First-principles data

gas-phase protolysis Co(EtCp)2 + HCl → Co(EtCp)Cl + EtCpH, EtCpH: 1-ethylcyclopentadiene by ωB97M-V//ωB97X-D3(BJ) (remark: this method missed its lab check on transition metals' reaction enthalpies) -> reaction enthalpy at 298 K -0.5 kJ/mol, Gibbs energy of reaction at 100 °C and 1 bar -31.2 kJ/mol, Gibbs energy of reaction at 200 °C and 1 bar -38.4 kJ/mol, Gibbs energy of reaction at 300 °C and 1 bar -45.2 kJ/mol, Gibbs energy of reaction at 400 °C and 1 bar -51.8 kJ/mol